Computed values

NH2/H-terminated Si(100)-(2×1) (one of each per dimer, all NH2 on the same side of the dimer row), band of the antisymmetric N-H stretch of NH2 bonded to Si (3 modes per cell) at the reacting site before the step N-H* + SiMe3(NMe2) → N-SiMe3* + HNMe2, A_cell = 1.2 nm²
functional: PBEsol
mean length of the stretching bonds: 1.024 Å

amorphous SiO2 with a surface OH density of 4.1 nm⁻², band of the Si-O stretch of OH bonded to Si (mixed with the motion of the slab's own bonds; the lower in wavenumber of 2 such; one mode per cell) at the reacting site before the step O-H* + SiCl4 → O-SiCl3* + HCl, A_cell = 1.5 nm²
functional: r2SCAN+rVV10
remark: one small patch, and a learned potential made the glass
mean length of the stretching bonds: 1.633 Å
Cartesian force constant between the bond's two atoms (along the bond): 25.9 eV/Å²

β-Si3N4(0001) with surface densities of 6.0 nm⁻² for NH2 and 6.0 nm⁻² for NH, band of the antisymmetric C-H stretch of CH3 bonded to Si (4 modes per cell) at the reacting site after the step N-H* + SiMe3Cl → N-SiMe2Cl* + CH4, A_cell = 1.5 nm²
functional: PBEsol
remark: the product may have lower forms
mean length of the stretching bonds: 1.103 Å

hydroxylated α-Al2O3(0001), with 15.3 bridging OH per nm², band of the antisymmetric Si-C stretch of CH3 bonded to Si (mixed with the rock of CH3 bonded to Si; 2 modes per cell) at the reacting site after the step O-H* + SiMe3(NMe2) → O-SiMe3* + HNMe2, 1.4 nm² cell
functional: r2SCAN+rVV10
remark: the product may have lower forms
mean length of the stretching bonds: 1.879 Å
Cartesian force constant between the bond's two atoms (along the bond): 14.0 eV/Å²
share of the named motion in the band: 43 %

hydroxylated (-111) surface of monoclinic HfO2 with 2.3 terminal OH/nm² and 2.3 bridging OH/nm², band of the Hf-O stretch of OH bonded to Hf (one mode per cell) at the reacting site after the step O-H* + HfI4 → O-HfI3* + HI, A_cell = 1.3 nm²
functional: rev-vdW-DF2
remark: the product may have lower forms
mean length of the stretching bonds: 1.991 Å

AlN(0001), with OH on three in four of the top Al atoms and H2O on the rest, band of the O-H stretch of hydrogen-bonded OH2 bonded to Al (the 2nd highest in wavenumber of 6 such; one mode per cell), 1.0 nm² cell
functional: PBEsol
remark: the slab has an unscreened polarization field
mean length of the stretching bonds: 1.027 Å